{"compound": "Ca2Bi2O2Se3", "space_group": "C2/m", "method": "r2SCAN", "remark": "without LO-TO splitting", "highest Γ-point phonon frequency [cm⁻¹]": 541}